Relaxed structures from a DFT study of these cases:
- an O vacancy with added F near the interface of Al2O3 on cation-terminated In0.5Ga0.5As(001)
- an O vacancy near the interface of Al2O3 on cation-terminated In0.5Ga0.5As(001)

They can include metastable forms and reference structures, such as a clean host or a free molecule. Learned potentials proposed many of the starting structures, and made any amorphous part.

A periodic cell (Al58As48FGa28H2In28O98, charge -1), relaxed in r2SCAN:
263
Lattice="11.849 0 0 0 11.7451 0 0.4268 0.5867 31.418" pbc="T T T"
In 0.434 0.12 0.029
O 7.62 10.373 0.04
Ga 9.098 3.11 0.129
In 6.546 5.557 0.058
Ga 2.604 3.319 0.249
In 11.56 6.456 0.287
In 6.128 0.065 0.404
Ga 8.906 9.181 0.653
Ga 2.928 9.208 0.85
As 4.368 4.712 1.53
As 7.641 1.778 1.659
As 10.26 4.676 1.695
As 7.538 7.416 1.742
As 1.655 1.65 1.82
As 1.596 7.476 1.827
As 10.449 10.733 1.763
As 4.435 10.66 2.013
In 0.042 3.186 3.148
In 5.913 3.234 3.08
Ga 9.019 0.322 3.197
Ga 3.126 6.087 3.199
In 6.008 8.952 3.243
In 11.876 9.119 3.224
Ga 8.889 6.056 3.251
Ga 2.993 0.339 3.393
As 1.695 4.626 4.632
As 7.634 10.516 4.618
As 4.449 1.78 4.73
As 10.299 1.791 4.713
As 7.519 4.601 4.691
As 4.358 7.59 4.732
As 10.305 7.566 4.661
As 1.648 10.518 4.751
In 6.033 0.219 6.127
In 0.096 6.115 6.108
Ga 8.96 9.056 6.124
In 11.887 0.279 6.164
Ga 3.035 3.209 6.163
Ga 8.917 3.195 6.178
In 5.983 6.118 6.17
Ga 3.009 9.067 6.199
As 1.666 1.736 7.626
As 7.584 1.703 7.645
As 4.385 4.66 7.647
As 10.321 4.665 7.605
As 1.65 7.584 7.638
As 7.588 7.61 7.617
As 4.404 10.535 7.625
As 10.302 10.523 7.619
Ga 8.955 0.239 9.102
Ga 3.031 0.26 9.084
In 5.989 3.188 9.108
In 11.903 3.192 9.1
Ga 3.022 6.123 9.095
Ga 8.966 6.139 9.069
In 5.981 9.06 9.108
In 11.89 9.056 9.097
As 1.642 10.54 10.543
As 4.387 1.722 10.569
As 10.323 1.702 10.577
As 1.64 4.689 10.563
As 7.605 4.682 10.551
As 4.397 7.558 10.571
As 10.321 7.567 10.58
As 7.589 10.521 10.573
In 6.03 0.291 12.039
Ga 3.008 3.214 11.995
Ga 8.972 3.217 12.015
Ga 2.984 9.028 11.971
Ga 8.939 9.026 12.028
In 11.916 0.239 12.077
In 6.024 6.127 12.076
In 11.918 6.126 12.101
As 4.372 10.492 13.359
As 1.632 1.81 13.483
As 7.614 1.803 13.498
As 4.392 4.635 13.486
As 10.29 10.471 13.497
As 10.339 4.622 13.562
As 1.648 7.635 13.557
As 7.629 7.576 13.573
Ga 3.052 12.011 14.75
Ga 8.975 0.28 14.902
Ga 3.033 6.1 14.939
In 5.974 9.136 14.899
In 5.948 3.181 15.024
In 11.919 3.201 15.13
Ga 8.99 6.056 15.07
In 11.783 8.984 15.075
As 1.587 10.697 16.204
As 4.486 1.447 16.335
As 7.436 10.767 16.315
As 4.493 7.542 16.367
As 10.362 1.555 16.517
As 7.624 4.536 16.537
As 1.761 4.696 16.506
As 10.348 7.43 16.68
Ga 2.887 9.029 17.378
Ga 8.741 9.121 17.509
Ga 3.083 2.892 17.65
In 6.404 6.445 17.815
Ga 8.866 2.804 18.017
In 0.435 0.467 18.059
O 1.5 7.986 18.111
In 6.061 0.391 18.322
In 0.456 6.177 18.314
O 7.367 8.168 18.406
O 1.634 2.108 18.594
O 7.837 1.494 18.938
O 4.362 3.292 18.949
H 9.643 3.706 19.012
O 2.825 9.988 19.044
O 8.75 10.183 19.116
O 3.433 5.993 19.486
Al 1.351 8.985 19.546
O 4.306 0.686 19.596
O 5.734 10.264 19.676
O 0.78 4.608 19.759
Al 4.62 4.79 19.793
O 6.111 5.794 19.799
Al 7.23 9.31 19.779
O 11.495 9.316 19.799
O 11.706 11.74 19.99
Al 1.196 2.941 20.09
Al 10.205 10.653 20.144
Al 4.014 10.774 20.152
O 11.722 6.895 20.411
Al 4.366 2.176 20.646
Al 8.03 1.454 20.767
O 11.507 2.49 20.815
O 6.279 2.156 20.926
O 2.214 8.243 20.894
Al 3.135 6.792 20.962
O 9.594 0.481 21.1
O 2.646 2.931 21.102
Al 0.486 5.5 21.238
O 7.207 8.209 21.206
Al 10.982 8.294 21.282
O 4.802 4 21.389
Al 6.229 6.701 21.359
O 9.589 9.506 21.38
O 8.593 3.083 21.497
Al 11.518 0.85 21.685
O 3.126 10.544 21.704
Al 10.333 3.271 21.946
Al 6.724 3.67 21.912
O 2.155 5.658 21.968
O 4.58 6.941 21.961
O 7.377 11.908 21.954
O 4.314 1.074 22.219
O 11.013 4.894 22.253
O 1.345 0.889 22.428
Al 3.114 4.09 22.448
O 6.974 5.43 22.355
O 9.889 7.354 22.446
Al 2.115 9.199 22.406
Al 8.515 8.546 22.504
O 12.15 8.959 22.49
Al 5.996 1.053 22.649
Al 9.008 11.502 22.815
O 10.873 11.42 23.001
Al 2.952 11.851 23.049
O 11.062 2.275 23.223
O 6.551 2.697 23.369
Al 10.353 6.051 23.51
O 1.659 3.752 23.606
O 2.931 8.16 23.608
O 4.21 4.804 23.678
O 8.629 9.952 23.678
Al 1.169 2.032 23.8
Al 3.834 6.621 23.793
Al 11.781 10.17 23.754
O 7.635 7.69 23.859
O 1.698 10.399 23.918
O 8.885 1.176 23.963
Al 7.391 5.97 24.019
O 9.03 5.146 24.221
F 3.982 10.651 24.259
O 6.23 0.489 24.404
O 2.825 1.349 24.415
O 11.858 6.389 24.412
Al 7.382 1.795 24.61
Al 1.251 5.107 24.716
O 5.311 6.809 24.755
Al 10.379 1.675 24.89
Al 2.721 9.308 24.987
Al 8.285 8.937 25.126
O 12.147 1.498 25.248
Al 5.095 4.778 25.233
O 2.698 5.943 25.245
O 11.086 9.552 25.239
O 6.873 4.822 25.259
O 9.565 7.528 25.5
O 6.487 9.574 25.459
Al 8.602 4.136 25.709
Al 11.647 7.834 25.672
O 10.294 3.354 25.759
Al 6.027 11.241 25.83
Al 3.715 1.572 25.911
Al 5.535 8.167 25.883
O 4.647 3.145 25.98
O 7.873 2.526 26.089
O 1.482 8.484 26.089
O 3.917 8.827 26.216
O 1.08 4.349 26.318
O 9.805 12.23 26.283
O 4.601 11.932 26.616
O 8.739 9.646 26.743
Al 10.394 10.496 26.712
Al 0.78 1.1 26.859
O 4.609 5.468 26.937
Al 2.694 5.18 26.988
Al 9.554 6.641 27.009
O 11.321 6.658 27.017
Al 11.463 3.675 27.077
O 6.691 7.522 27.132
O 12.17 11.214 27.053
O 2.419 1.596 27.163
O 8.871 5.032 27.246
O 6.95 12.042 27.198
Al 8.482 1.226 27.362
Al 2.736 8.209 27.513
Al 4.906 3.783 27.731
O 11.563 2.093 27.891
O 2.053 6.558 27.935
Al 7.875 8.739 28.098
O 3.145 3.925 28.223
Al 5.686 6.401 28.159
O 11.005 9.405 28.195
Al 5.425 0.56 28.33
O 6.373 4.668 28.449
Al 0.415 6.231 28.413
O 4.308 7.712 28.423
O 4.937 2.243 28.503
O 8.893 2.643 28.535
O 9.063 7.379 28.478
Al 0.467 10.458 28.608
Al 8.108 4.222 28.705
O 11.792 4.54 28.662
O 2.086 9.617 28.652
Al 3.102 2.08 28.784
O 6.468 9.733 28.767
O 9.152 11.997 28.836
Al 10.466 1.422 29.198
O 3.75 12.024 29.174
Al 10.22 8.412 29.473
Al 5.344 8.614 29.522
O 8.745 9.441 29.563
Al 7.868 10.967 29.642
O 11.634 7.17 29.689
O 11.744 11.799 29.69
O 6.247 7.098 29.808
Al 3.112 10.556 29.757
O 6.497 12.157 29.785
O 1.73 2.206 29.94
Al 0.597 3.564 30.016
O 8.359 4.716 30.445
O 10.876 2.685 30.568
O 4.276 9.479 30.598
H 4.086 3.311 30.683
O 1.433 4.703 31.081
O 10.574 8.679 31.243
O 2.164 10.811 31.223

A periodic cell (Al58As48FGa28H2In28O98, charge -1), relaxed in HSE06:
263
Lattice="11.849 0 0 0 11.7451 0 0.4268 0.5867 31.418" pbc="T T T"
In 0.425 0.124 0.025
In 6.498 5.561 0.046
O 7.641 10.403 0.031
Ga 9.077 3.12 0.11
Ga 2.594 3.31 0.219
In 11.521 6.49 0.282
In 6.143 0.061 0.439
Ga 8.9 9.196 0.653
Ga 2.919 9.228 0.84
As 4.365 4.694 1.534
As 7.642 1.789 1.674
As 10.258 4.681 1.682
As 7.523 7.417 1.728
As 1.65 1.653 1.809
As 1.581 7.489 1.815
As 10.455 10.733 1.773
As 4.44 10.655 2.027
In 0.042 3.194 3.135
In 5.915 3.239 3.09
Ga 9.023 0.33 3.203
Ga 3.118 6.09 3.184
Ga 8.885 6.062 3.239
In 11.88 9.122 3.234
In 6.01 8.945 3.25
Ga 2.993 0.346 3.39
As 1.687 4.634 4.626
As 7.63 10.52 4.619
As 4.45 1.786 4.732
As 10.311 1.801 4.713
As 7.518 4.612 4.691
As 4.357 7.587 4.73
As 10.305 7.569 4.66
As 1.646 10.527 4.754
In 6.033 0.226 6.126
In 0.095 6.121 6.105
Ga 8.961 9.062 6.125
In 11.891 0.289 6.165
Ga 3.034 3.219 6.161
Ga 8.922 3.204 6.177
In 5.983 6.123 6.169
Ga 3.013 9.072 6.198
As 1.664 1.744 7.628
As 7.584 1.71 7.642
As 4.39 4.667 7.647
As 10.329 4.673 7.607
As 1.647 7.591 7.637
As 7.584 7.616 7.617
As 4.412 10.541 7.626
As 10.31 10.531 7.617
Ga 8.959 0.246 9.101
Ga 3.036 0.268 9.083
In 5.993 3.195 9.105
In 11.906 3.201 9.101
Ga 3.026 6.133 9.096
Ga 8.969 6.146 9.069
In 5.985 9.067 9.108
In 11.895 9.067 9.094
As 1.645 10.547 10.545
As 4.396 1.729 10.568
As 10.332 1.71 10.577
As 1.642 4.696 10.563
As 7.604 4.688 10.55
As 4.407 7.567 10.575
As 10.328 7.579 10.577
As 7.59 10.527 10.573
In 6.034 0.296 12.035
Ga 3.016 3.222 11.996
Ga 8.975 3.222 12.015
Ga 2.992 9.038 11.976
Ga 8.942 9.033 12.029
In 11.926 0.25 12.075
In 6.032 6.135 12.076
In 11.924 6.141 12.092
As 4.386 10.502 13.366
As 1.639 1.817 13.488
As 7.61 1.807 13.497
As 4.404 4.643 13.488
As 10.346 4.64 13.55
As 10.302 10.481 13.493
As 1.65 7.641 13.558
As 7.635 7.578 13.579
Ga 3.065 12.02 14.761
Ga 8.981 0.286 14.896
Ga 3.044 6.11 14.94
In 5.98 9.135 14.902
In 5.952 3.187 15.024
In 11.925 3.228 15.11
Ga 9.005 6.06 15.08
In 11.784 8.99 15.069
As 1.583 10.704 16.203
As 7.461 10.748 16.314
As 4.503 1.456 16.35
As 4.498 7.549 16.375
As 10.361 1.598 16.49
As 7.627 4.535 16.54
As 1.773 4.692 16.505
As 10.387 7.419 16.686
Ga 2.887 9.041 17.385
Ga 8.756 9.083 17.507
Ga 3.095 2.897 17.678
In 6.397 6.425 17.825
In 0.42 0.514 18.006
Ga 8.855 2.789 18.036
O 1.511 8.011 18.147
In 6.113 0.376 18.299
In 0.543 6.177 18.342
O 7.363 8.149 18.387
O 1.628 2.122 18.608
O 7.883 1.434 18.943
O 4.359 3.333 18.96
O 2.844 10.011 19.038
H 9.6 3.698 19.055
O 8.769 10.122 19.128
O 3.39 6.004 19.53
O 4.404 0.707 19.61
Al 1.386 8.998 19.59
O 5.744 10.249 19.659
O 0.759 4.61 19.79
Al 4.598 4.82 19.825
O 6.088 5.821 19.811
Al 7.227 9.278 19.765
O 11.538 9.357 19.86
O 11.648 11.791 19.915
Al 1.204 2.943 20.115
Al 10.208 10.655 20.123
Al 4.037 10.792 20.122
O 11.792 6.953 20.453
Al 4.529 2.212 20.659
Al 7.988 1.511 20.798
O 6.371 2.371 20.798
O 11.49 2.524 20.834
O 2.301 8.297 20.924
Al 3.126 6.79 21.026
O 9.596 0.515 21.11
O 2.656 2.86 21.136
O 7.243 8.2 21.201
Al 0.458 5.516 21.26
Al 11.043 8.354 21.342
O 4.748 4.016 21.411
Al 6.227 6.712 21.38
O 9.625 9.588 21.438
Al 11.451 0.859 21.61
O 8.592 3.095 21.613
O 3.011 10.678 21.648
Al 6.741 3.699 21.943
O 7.383 11.911 21.915
Al 10.327 3.297 21.977
O 2.122 5.639 21.98
O 4.582 6.88 21.987
O 4.475 1.028 22.197
O 10.959 4.931 22.255
O 1.259 0.963 22.378
Al 3.076 4.09 22.423
O 6.93 5.465 22.421
Al 2.201 9.239 22.44
O 9.926 7.415 22.453
Al 8.53 8.577 22.515
O 0.384 9.03 22.524
Al 5.857 11.794 22.741
F 5.321 10.206 22.784
Al 9.079 11.468 22.761
Al 2.881 12.123 22.753
O 10.938 11.436 22.99
O 11.051 2.338 23.266
O 6.434 2.946 23.544
Al 10.27 6.07 23.515
O 1.634 3.764 23.612
O 2.938 8.068 23.592
O 4.2 4.714 23.7
O 8.601 10.003 23.686
Al 1.058 2.082 23.785
Al 11.88 10.227 23.797
O 8.902 1.166 23.869
Al 3.92 6.531 23.9
O 7.711 7.743 23.881
O 1.863 10.324 24.03
Al 7.177 6.099 24.136
O 2.833 1.292 24.317
O 8.932 5.248 24.282
Al 7.385 1.76 24.437
O 11.781 6.399 24.42
O 6.262 12.165 24.44
O 5.444 6.965 24.646
Al 5.413 3.921 24.684
Al 1.218 5.153 24.705
Al 10.333 1.702 24.897
Al 2.483 8.959 25.042
Al 8.266 8.983 25.133
O 12.116 1.473 25.233
O 2.671 5.987 25.214
O 11.086 9.588 25.224
O 6.788 4.819 25.316
O 6.463 9.595 25.519
O 9.559 7.599 25.586
Al 8.542 4.149 25.687
Al 11.479 7.807 25.707
O 10.256 3.373 25.761
Al 3.667 1.431 25.879
O 4.662 2.953 25.93
Al 5.488 8.189 25.902
Al 6.113 11.25 25.947
O 7.859 2.481 25.951
O 1.323 8.364 26.193
O 3.809 8.782 26.165
O 9.767 0.504 26.253
O 1.047 4.384 26.289
O 4.59 11.832 26.576
O 8.703 9.706 26.746
Al 10.366 10.517 26.704
Al 0.727 1.097 26.852
Al 2.709 5.219 26.959
Al 9.483 6.62 27.043
O 11.24 6.578 27.036
O 2.389 1.503 27.115
Al 11.443 3.71 27.06
O 4.508 5.528 27.067
O 12.105 11.222 27.064
O 8.792 5.029 27.241
O 6.645 7.554 27.161
Al 8.471 1.276 27.334
O 6.931 12.104 27.271
Al 4.865 3.827 27.64
Al 2.691 8.199 27.593
O 11.532 2.111 27.868
O 2.023 6.546 27.974
O 3.071 3.852 28.105
Al 7.846 8.766 28.099
Al 5.625 6.4 28.158
O 10.976 9.396 28.183
Al 5.413 0.6 28.38
O 4.904 2.272 28.448
O 6.334 4.665 28.447
Al 12.228 6.215 28.414
O 4.269 7.817 28.424
O 8.834 2.667 28.491
O 9.009 7.393 28.495
Al 0.422 10.461 28.612
Al 3.073 2.091 28.717
Al 8.044 4.228 28.702
O 11.772 4.526 28.663
O 2.043 9.64 28.662
O 6.458 9.772 28.778
O 9.146 12.028 28.813
Al 10.463 1.426 29.187
O 3.746 12.034 29.151
Al 10.188 8.418 29.465
Al 5.332 8.65 29.522
O 8.73 9.472 29.549
Al 7.864 11.005 29.635
O 11.595 7.163 29.687
Al 3.097 10.578 29.746
O 11.724 11.807 29.691
O 6.17 7.103 29.819
O 6.484 12.189 29.826
O 1.715 2.19 29.903
Al 0.588 3.55 29.998
O 8.315 4.714 30.447
O 10.847 2.688 30.547
H 4.078 3.337 30.634
O 4.263 9.514 30.598
O 1.419 4.671 31.074
O 10.557 8.697 31.227
O 2.164 10.839 31.217

A periodic cell (Al58As48FGa28H2In28O98, charge -1), relaxed in HSE06:
263
Lattice="11.849 0 0 0 11.7451 0 0.4268 0.5867 31.418" pbc="T T T"
In 0.448 0.136 0.03
In 6.505 5.578 0.043
O 7.652 10.4 0.04
Ga 9.085 3.133 0.117
Ga 2.602 3.331 0.23
In 11.536 6.483 0.28
In 6.155 0.056 0.462
Ga 8.912 9.197 0.663
Ga 2.926 9.225 0.835
As 4.375 4.706 1.537
As 7.652 1.795 1.679
As 10.263 4.688 1.69
As 7.526 7.423 1.735
As 1.66 1.664 1.816
As 1.588 7.49 1.817
As 10.467 10.74 1.772
As 4.439 10.651 2.033
In 5.919 3.241 3.09
In 11.89 3.194 3.141
Ga 9.029 0.331 3.204
Ga 3.12 6.093 3.188
Ga 8.886 6.065 3.244
In 11.883 9.123 3.232
In 6.008 8.944 3.257
Ga 2.995 0.347 3.395
As 1.687 4.634 4.627
As 7.631 10.521 4.619
As 4.452 1.788 4.732
As 10.311 1.8 4.718
As 7.518 4.612 4.694
As 4.356 7.586 4.736
As 10.306 7.572 4.66
As 1.645 10.527 4.755
In 6.03 0.222 6.125
In 0.091 6.118 6.105
Ga 8.958 9.06 6.125
In 11.888 0.284 6.168
Ga 3.03 3.216 6.161
Ga 8.918 3.201 6.178
In 5.979 6.118 6.173
Ga 3.008 9.07 6.199
As 1.66 1.741 7.628
As 7.577 1.706 7.642
As 4.384 4.662 7.649
As 10.323 4.67 7.606
As 1.641 7.587 7.636
As 7.58 7.613 7.617
As 4.406 10.539 7.624
As 10.304 10.527 7.619
Ga 8.948 0.24 9.1
Ga 3.027 0.26 9.082
In 5.983 3.186 9.105
In 11.897 3.193 9.099
Ga 3.015 6.125 9.094
Ga 8.96 6.139 9.069
In 5.975 9.06 9.105
In 11.885 9.057 9.094
As 7.594 4.679 10.548
As 1.633 10.539 10.542
As 4.385 1.72 10.567
As 10.321 1.703 10.574
As 1.629 4.688 10.562
As 4.395 7.56 10.57
As 10.317 7.57 10.577
As 7.576 10.52 10.57
In 6.018 0.284 12.035
Ga 2.999 3.21 11.991
Ga 8.961 3.21 12.013
Ga 2.976 9.026 11.971
Ga 8.926 9.023 12.024
In 11.908 0.237 12.072
In 6.016 6.123 12.07
In 11.908 6.126 12.093
As 4.366 10.491 13.362
As 1.618 1.806 13.482
As 7.596 1.794 13.496
As 4.389 4.629 13.478
As 10.279 10.473 13.489
As 10.331 4.622 13.552
As 1.633 7.629 13.554
As 7.619 7.566 13.572
Ga 3.039 12.006 14.754
Ga 3.023 6.087 14.93
In 5.961 9.121 14.892
Ga 8.961 12.019 14.902
In 5.935 3.176 15.017
In 11.905 3.205 15.117
Ga 8.978 6.04 15.073
In 11.759 8.977 15.057
As 1.545 10.696 16.193
As 4.482 1.442 16.334
As 7.436 10.732 16.314
As 4.481 7.528 16.356
As 10.338 1.576 16.507
As 7.609 4.515 16.541
As 1.752 4.676 16.498
As 10.354 7.409 16.672
Ga 2.852 9.012 17.338
Ga 8.734 9.076 17.514
Ga 3.076 2.878 17.667
In 6.379 6.414 17.814
In 0.389 0.483 18.035
Ga 8.828 2.761 18.058
O 1.48 7.979 18.107
In 6.089 0.374 18.287
In 0.477 6.162 18.309
O 7.346 8.132 18.395
O 1.605 2.101 18.589
O 4.353 3.307 18.941
O 7.847 1.41 18.961
O 2.815 9.983 18.987
H 9.565 3.681 19.071
O 8.741 10.116 19.132
O 3.398 5.978 19.499
Al 1.365 8.969 19.548
O 4.38 0.693 19.586
O 5.717 10.224 19.67
O 0.712 4.597 19.755
Al 4.599 4.794 19.802
O 6.091 5.797 19.801
Al 7.206 9.264 19.767
O 11.529 9.349 19.838
O 11.609 11.785 19.957
Al 1.179 2.939 20.086
Al 10.177 10.648 20.145
Al 4.002 10.775 20.062
O 11.754 6.927 20.429
Al 4.476 2.2 20.652
Al 7.928 1.47 20.828
O 6.338 2.354 20.808
O 11.487 2.489 20.829
O 2.268 8.244 20.877
Al 3.118 6.754 20.993
O 9.502 0.467 21.132
O 2.625 2.895 21.092
Al 0.44 5.495 21.235
O 7.214 8.2 21.219
Al 11.035 8.33 21.32
O 4.738 4.018 21.399
Al 6.217 6.692 21.365
O 9.62 9.528 21.414
O 8.574 3.063 21.626
O 3.044 10.601 21.586
Al 11.498 0.85 21.667
Al 6.721 3.689 21.938
Al 10.322 3.257 21.973
O 2.105 5.621 21.956
O 4.571 6.88 21.964
O 7.257 11.892 22.016
O 4.387 1.119 22.182
O 10.96 4.894 22.251
O 1.327 0.882 22.423
Al 3.075 4.079 22.404
O 6.926 5.458 22.416
Al 2.197 9.194 22.381
O 9.935 7.388 22.457
Al 8.544 8.555 22.514
O 0.385 9.011 22.506
Al 9.042 11.489 22.799
Al 2.947 11.921 22.894
Al 5.74 12.001 22.895
O 10.917 11.414 22.978
O 11.092 2.285 23.238
O 6.429 2.937 23.549
Al 10.293 6.045 23.508
F 4.596 10.802 23.51
O 1.67 3.738 23.62
O 2.943 8.066 23.564
O 4.21 4.716 23.686
O 8.61 9.995 23.677
Al 1.161 2.031 23.8
Al 11.889 10.222 23.765
O 8.928 1.197 23.885
Al 3.926 6.529 23.889
O 7.72 7.745 23.889
O 1.888 10.345 23.965
Al 7.186 6.099 24.127
O 8.941 5.253 24.28
O 2.861 1.253 24.387
O 11.801 6.381 24.413
O 6.322 0.508 24.548
Al 7.439 1.822 24.48
O 5.45 6.982 24.628
Al 5.412 3.93 24.689
Al 1.244 5.136 24.699
Al 10.381 1.719 24.898
Al 2.522 8.988 25.003
Al 8.29 8.987 25.135
O 12.154 1.498 25.246
O 2.689 5.99 25.204
O 11.116 9.6 25.21
O 6.799 4.824 25.31
O 6.489 9.62 25.508
O 9.588 7.614 25.58
O 10.295 3.4 25.747
Al 8.574 4.18 25.699
Al 11.512 7.813 25.684
Al 3.698 1.431 25.933
O 4.679 2.965 25.948
Al 5.513 8.208 25.887
O 7.9 2.526 25.993
Al 6.147 11.267 25.997
O 3.835 8.808 26.137
O 1.357 8.389 26.152
O 9.797 0.525 26.259
O 1.079 4.394 26.297
O 8.732 9.723 26.739
Al 10.399 10.533 26.696
O 4.628 11.843 26.651
Al 0.757 1.119 26.867
Al 2.733 5.236 26.958
Al 9.517 6.648 27.044
O 11.273 6.605 27.031
Al 11.471 3.729 27.063
O 4.534 5.544 27.058
O 6.675 7.573 27.143
O 12.133 11.24 27.058
O 2.415 1.518 27.16
O 8.826 5.056 27.246
O 6.973 12.124 27.314
Al 8.508 1.299 27.356
Al 4.889 3.847 27.65
Al 2.719 8.228 27.565
O 11.555 2.133 27.874
O 2.05 6.578 27.957
O 3.098 3.883 28.122
Al 5.653 6.422 28.143
Al 7.872 8.79 28.096
O 11.004 9.418 28.183
Al 5.435 0.625 28.409
O 6.364 4.689 28.44
Al 0.41 6.241 28.41
O 4.299 7.845 28.395
O 4.93 2.3 28.47
O 8.873 2.696 28.507
O 9.035 7.417 28.495
O 2.076 9.668 28.643
Al 0.451 10.483 28.608
Al 8.071 4.252 28.706
O 11.797 4.554 28.665
Al 3.098 2.124 28.753
O 6.48 9.788 28.773
O 9.177 12.058 28.836
Al 10.493 1.453 29.2
O 3.768 12.073 29.202
Al 10.212 8.441 29.466
Al 5.349 8.668 29.512
O 8.757 9.5 29.54
Al 7.888 11.03 29.642
O 11.627 7.19 29.684
Al 3.116 10.598 29.748
O 11.758 11.831 29.688
O 6.185 7.12 29.81
O 6.505 12.204 29.85
O 1.729 2.225 29.925
Al 0.601 3.581 30.011
O 8.329 4.735 30.453
O 10.867 2.713 30.558
H 4.082 3.353 30.641
O 4.277 9.522 30.593
O 1.43 4.707 31.086
O 10.56 8.692 31.235
O 2.167 10.834 31.215
